RPBE run on Y2Ga7 (P-3m1, trigonal) finished: adsorption energy of H by RPBE = -0.03 eV, adsorption energy of S by RPBE = -1.22 eV, adsorption energy of H less that of S by RPBE = 1.19 eV
RPBE run on SrZn2As2 (10-11) surface (P-3m1, trigonal) finished: adsorption energy of H by RPBE = 1.05 eV